DFT results

We ran r2SCAN+rVV10 with HSE06 band edges on the Na(111) (Im-3m)/Na3P(10-10) (P63/mmc) interface, coincidence cell 3 (remark: this method failed a lab check: a barrier's change between two metals on one substrate) and found that its electron barrier is -0.230 eV and its hole barrier is 1.39 eV.